Simulation summary

## adsorbate-free W (110) facet, C atom (in C4F3; bonded to F and 2 C, and to W of the surface) of reacted hexafluorobutadiene (split into 3 × F (on W) and C4F3 (on W)), θ = 0.88 nm⁻²
r²SCAN ΔSCF on r²SCAN+rVV10 geometries results
remark: its lab check passed, but had no case like this; other products may be lower
core-level C 1s binding energy (from the Fermi level, calibrated to one measured line): 286.23 eV

## first transition state in the aqueous cleavage of the Si-O bond of Si(OSiH3)2(OH)-OSiH3 (a cluster model of SiO2) by water (helped by F⁻), 3 further explicit waters, etchant at 1 mol/L, associative path; at this point: Si-O forms
B3LYP-D4/C-PCM results
Si-O distance (bond to the leaving group): 1.687 Å
magnitude of the imaginary frequency: 113 cm-1
Si-O distance (forming bond): 2.285 Å
angle between the forming bond and the bond to the leaving group: 176 degrees

## am-InGaZnO₄, In atom (bonded to 6 O; 3.85 Å from the defect) at an O vacancy (charge 0; the missing O was bonded to 2 Ga and 1 Zn; nearest metals Ga at 1.6 Å, Ga at 1.6 Å, Zn at 2.0 Å, Zn at 3.8 Å and In at 3.8 Å)
HSE06 on r²SCAN geometries results
remark: such values missed their lab check, which had only other elements; a learned potential made the glass
quadrupole coupling C_Q of ¹¹⁵In: -243 MHz

## α-cristobalite SiO₂(101) with 4.9 F atoms per nm², etch step (*O)3SiF + CF3(g) → (*O)2SiF• + *OCF3 (CF3• breaking the Si-O back bond, from the O side), A = 1.63 nm² per surface cell
transition-state theory on HSE06-D3(BJ)//r²SCAN+rVV10 results
remark: this method missed its lab check on barriers; semilocal DFT tends to lower or remove radicals' barriers
log10 of the rate of crossing the barrier in s⁻¹ (from the gas at 1 Torr, per free site, 25 °C): -56.4
log10 of the rate of crossing the barrier in s⁻¹ (from the gas at 1 Torr, per free site, 250 °C): -31.7
log10 of the rate of crossing the barrier in s⁻¹ (from the gas at 1 Torr, per free site, 600 °C): -18.3
log10 of the rate constant of crossing the barrier in s⁻¹ (from the adsorbed state, 25 °C): -48.1

## amorphous Ga-Zn oxide (Ga:Zn = 2:1), Ga atom (neighbours O at 1.78, 1.81 and 1.83 Å; nearest metal Zn at 3.01 Å; 1.86 Å from the defect) at an O vacancy (charge +1; the missing O was bonded to 3 Ga; nearest metals Ga at 1.6 Å, Ga at 1.9 Å, Ga at 2.2 Å, Zn at 3.4 Å and Ga at 3.5 Å)
LAK on r²SCAN geometries results
remark: a learned potential made the glass; this form is never the stable one in HSE06
net s spin on the atom (in its PAW sphere): 0.010 electrons
net p spin on the atom (in its PAW sphere): 0.031 electrons
net d spin on the atom (in its PAW sphere): 0.013 electrons

## the gas-phase reaction IrF6 + NH3 → IrF5(NH2) + HF
ωB97M-V//PBE0-D3(BJ) results
remark: not checked against measurements; the barrier from the reactants' complex may be much higher
activation enthalpy at 298 K (one step, from separated reactants): 73.3 kJ/mol
Gibbs energy of activation at 298 K and 1 bar (one step, from separated reactants): 102 kJ/mol
Gibbs energy of activation at 500 K and 1 bar (one step, from separated reactants): 123 kJ/mol
Gibbs energy of activation at 700 K and 1 bar (one step, from separated reactants): 142 kJ/mol

## dissociation of CH₃CH₂C* into CH₃CHC* and H* on the Si-terminated TiSi(210) surface (lattice parameters b < c < a)
RPBE//rev-vdW-DF2 results
remark: not checked against measurements
reaction energy (each species adsorbed separately): 0.34 eV

## In-Ga-Zn oxide (amorphous, 3:1:1 metal atomic ratio), O atom (bonded to 1 In and 3 Zn; 2.67 Å from the defect) at an O vacancy (charge +2; the missing O was bonded to 1 In and 3 Zn; nearest metals Zn at 2.2 Å, Zn at 2.6 Å, In at 2.7 Å, Zn at 2.7 Å and Zn at 3.3 Å)
HSE06 on r²SCAN geometries results
remark: such values missed their lab check; a learned potential made the glass
quadrupole coupling C_Q of ¹⁷O: 2.11 MHz

## the gas-phase dissociative electron attachment e⁻ + Ta(CF3)Cl4 → TaCl4⁻ + CF3
ωB97M-V//ωB97X-D3(BJ) results
remark: not checked against measurements; a ground state's spin is unsure
thermochemical threshold energy at 0 K: 0.19 eV

## Zr [P6₃/mmc, hexagonal], diffusion of interstitial N, fast-diffusion direction, almost isotropic
r²SCAN+rVV10 + harmonic transition-state theory on rescaled r²SCAN geometries and vibrations results
remark: the same calculation in r2SCAN missed its lab check on diffusivities
log10 of the diffusivity in m²/s (100 °C): -39.8
log10 of the diffusivity in m²/s (400 °C): -24.7
log10 of the diffusivity in m²/s (800 °C): -17.7
activation energy of diffusion (Arrhenius slope at 400 °C): 2.50 eV
log10 of the diffusion prefactor D0 in m²/s (400 °C): -6.0

## pristine CoSi₂(111) terminated by a complete Si–Co–Si triple layer, Zn atom (in CH3Zn; bonded to C, and to Co of the surface) of reacted ZnMe2 (split into CH3Zn (on Co) and CH3 (on Si)), θ = 0.91 nm⁻²
PBEsol ΔSCF on r²SCAN+rVV10 geometries results
remark: its lab check passed, but had no case like this; its calibration, in a metal, may not carry over; other products may be lower
core-level Zn 2p3/2 binding energy (from the Fermi level, calibrated to one measured line): 1021.26 eV

## amorphous In-Ga-Zn oxide (In:Ga:Zn = 3:1:2), O atom (bonded to 1 In and 3 Zn; 3.76 Å from the defect) at an O vacancy holding two H (charge 0; as two H on metals; the missing O was bonded to 2 In and 1 Ga; nearest metals Ga at 1.8 Å, In at 2.1 Å, In at 2.4 Å, Ga at 3.4 Å and Zn at 3.5 Å)
r2SCAN results
remark: such values missed their lab check; a learned potential made the glass; the sign means little, as η is near 1
quadrupole coupling C_Q of ¹⁷O: 2.40 MHz
field-gradient asymmetry η: 0.90

## NH3 adsorbed on a free monolayer of MoS2, coverage 0.72 per nm², intact
HSE06-D3//r²SCAN+rVV10 results
remark: not checked against measurements
adsorption energy (negative if bound): -0.19 eV

## anatase TiO2 with 4 Y for Ti and 2 O vacancies in 8 formula units, lowest arrangement found, stress-free, space group C2/c, the ideal anatase cell's axes a ≤ b
PBEsol results
remark: not checked against measurements; the anatase cell is probably only metastable; the anatase cell is partly reconstructed
lattice constant a: 3.676 Å
lattice constant b: 3.992 Å
lattice constant c: 10.869 Å
volume per formula unit: 39.70 Å³
largest deviation of a cell angle from 90°: 5.4 degrees

## β-Ga₂O₃ [C2/m, monoclinic], Os_Ga defect, energetically preferred configuration in each charge state
DD-r²SCAN results
remark: the supercell may bias an open shell's anisotropy; not checked against measurements
lowest principal value of the elastic dipole (positive if it expands the crystal) (charge +1, Fermi level at the valence band top): 2.7 eV
middle principal value of the elastic dipole (positive if it expands the crystal) (charge +1, Fermi level at the valence band top): 4.7 eV
highest principal value of the elastic dipole (positive if it expands the crystal) (charge +1, Fermi level at the valence band top): 6.7 eV

## AlHI₂(a) → AlHI(a) + I(a) on the Mo(110) facet
harmonic transition-state theory on RPBE//rev-vdW-DF2 results
log10 of the reaction probability per collision from the gas (300 °C): 0.0

## Al in place of Hf at the 180° domain wall on (100) in polar orthorhombic (Pca21) Hf0.5Zr0.5O2, with the tetragonal pattern reversed and the polar layers in register, cations ordered in planes that alternate along c, charge -1, defect at (0, 0, 0) of the non-polar parent's cell, one defect per 51 Å² of wall
HSE06 on r²SCAN+rVV10 geometries results
remark: not checked against measurements; the wall slides freely from some places; the wall is held partway through a step, so it depends on the defects' spacing; uncorrected for its images' field, which can attract the wall
binding energy to the wall (positive if they attract): 0.261 eV

## gas-phase reaction MoH2Cp2 + cyclo[OSiH2OSiH2OSiH2] → MoH(OSiH2OSiH2OSiH3)Cp2, second reactant: a molecular model of a siloxane ring of three Si; surface modeled: silica
PBE0-D3(BJ)//ωB97X-D3(BJ) results
remark: not checked against measurements
reaction enthalpy at 298 K: 76.7 kJ/mol

## non-crystalline TiO₂ with 4.1 surface OH groups per square nanometer, reaction O-H* + MoCl5 → O-MoCl4* + HCl, slab cell with a surface area of 1.46 nm²
rev-vdW-DF2//r²SCAN+rVV10 results
remark: r2SCAN+rVV10 missed its lab check on barriers; one patch of a glass that a learned potential made
transition-state energy (relative to the separated reactants): -0.71 eV

## adsorbed Ir atom on fcc-Ir(331), bigger slab supercell, 180 atomic sites, without reconstruction
RPBE results
remark: not checked against measurements
formation energy (against the bulk): 0.74 eV

## ordered Hf₀.₅Zr₀.₅O₂ [Pc, monoclinic], Hᵢ-C_O, polar orthorhombic phase, Hf and Zr in alternate (001) planes, charge +1, on the O site with 2 Zr at 2.04 to 2.16 Å and 1 Hf at 2.13 Å, atom: Zr with 6 O at 2.03 to 2.27 Å and 1 C at 2.12 Å, 2.1 Å from the defect
PBEsol ΔSCF on r²SCAN geometries results
remark: such values missed their lab check, which had only other elements
core-level Zr 3d binding-energy shift (relative to the perfect crystal): -0.74 eV

## non-crystalline Al₂O₃ carrying 7.2 OH per nm² of surface, surface O atom (bonded to 2 Al, and to Hf of the adsorbate; 1.3 Å below the adsorbate-free surface's top heavy atom) beside the adsorbed product of the step O-H* + HfCl4 → O-HfCl3* + HCl, θ = 0.90 nm⁻²
r²SCAN on r²SCAN+rVV10 geometries results
remark: one small patch, and a learned potential made the glass; the surface is metastable, as it has a lower form; the product may have lower forms
Bader charge of O (ground state): -1.49 e
Bader charge of O (with the core hole, counting its charge): -0.87 e

## isolated neutral V–Te diatomic system, lowest potential curve found, separated-atom asymptote set to zero
scalar-relativistic MP2 results
remark: not checked against measurements
interaction energy (1.5 Å apart): 19.90 eV
interaction energy (1.6 Å apart): 12.02 eV
interaction energy (1.8 Å apart): 2.956 eV
interaction energy (2 Å apart): -0.997 eV
interaction energy (2.2 Å apart): -2.397 eV

## Cl-terminated Si(001)-(2×1) under −3.0% in-plane strain, reaction H2(g) + Cl* → H* + HCl(g) (exchange with a surface group; the two bonds swap partners) at a surface Si atom, lateral cell area of 2.22 nm²
transition-state theory on ωB97M-V//r²SCAN+rVV10 with a CCSD(T) cluster correction results
remark: not checked against measurements
log10 of the rate of crossing the barrier in s⁻¹ (from the gas at 1 Torr, per free site, 400 °C): -13.9
log10 of the rate of crossing the barrier in s⁻¹ (from the gas at 1 Torr, per free site, 600 °C): -9.7
log10 of the rate of crossing the barrier in s⁻¹ (from the gas at 1 Torr, per free site, 800 °C): -7.1
log10 of the rate of crossing the barrier in s⁻¹ (from the gas at 1 Torr, per free site, 1000 °C): -5.3